Computed values

1. CuGaTeSe [I212121], evaluated at temperature T = 600 K: r2SCAN+rVV10 lattice thermal conductivity 3.4 W/(m K), isotopically pure lattice thermal conductivity 3.5 W/(m K), lattice thermal conductivity in 100 nm grains 2.0 W/(m K), lattice thermal diffusivity 2.0 mm²/s, isochoric heat capacity 1.69 MJ/(m³ K), heat capacity weighted anharmonic linewidth percent of frequency 4.1
2. MgIn2F8 [C2/m]: r²SCAN mean on site force constant (Mg) 193 N/m, mean on site force constant (In) 313 N/m, mean on site force constant (F) 127 N/m
3. CuCo2(PO4)2 [P-1]: r2SCAN+U rms displacement at 298 K (P, a) 0.066 Å, rms displacement at 298 K (P, b) 0.071 Å, rms displacement at 298 K (P, c) 0.071 Å, rms displacement at 298 K (O, a) 0.088 Å, rms displacement at 298 K (O, b) 0.089 Å, rms displacement at 298 K (O, c) 0.093 Å
4. AlF3 [P4/nmm], evaluated at temperature T = 300 K: r²SCAN frequency below which heat is carried (50%) 100 cm-1, frequency below which heat is carried (90%) 419 cm-1
5. V4OF11 [P1]: r2SCAN+U energy above hull 2 meV/atom, density 3.58 g/cm³
6. BaErCuS3 [Cmcm], evaluated at temperature T = 600 K: r²SCAN frequency below which heat is carried in 100 nm grains (50%) 61 cm-1, frequency below which heat is carried in 100 nm grains (90%) 119 cm-1
7. ordered W0.25Mo0.75Te0.5Se1.5 [P3m1]: r2SCAN+rVV10 and r2SCAN largest longitudinal e 0.09 C/m², largest longitudinal d 0.7 pC/N, largest shear d 1.3 pC/N, size of hydrostatic d 0.2 pC/N, largest longitudinal g 4.2 mV m/N, largest thickness coupling k2 0.0 %
8. GaRuO4 [P21/c]: r²SCAN highest mode slope 5.1 cm-1/GPa, highest mode Gruneisen parameter 1.46, least Gruneisen parameter of modes from 50 cm-1 -4.6, bulk modulus 222 GPa
9. Mo2Ga2C [P63/mmc]: r²SCAN compliances at 0 K (S11 + S12) 4.00 1/TPa, compliances at 0 K (S13) -1.28 1/TPa, compliances at 0 K (S33) 3.53 1/TPa
10. MgC2 [P42/mnm]: r²SCAN percent change of axes for 1 percent of volume (a) 0.23, percent change of axes for 1 percent of volume (c) 0.54
11. Na5Co2S4Br [I4mm], evaluated at temperature T = 300 K: r²SCAN lattice thermal conductivity (a) 1.2 W/(m K), lattice thermal conductivity (b) 1.2 W/(m K), lattice thermal conductivity (c) 2.0 W/(m K)
12. LuCu2O4 [C2/c]: r²SCAN mean phonon frequency (Lu) 129 cm-1, mean phonon frequency (Cu) 255 cm-1, mean phonon frequency (O) 452 cm-1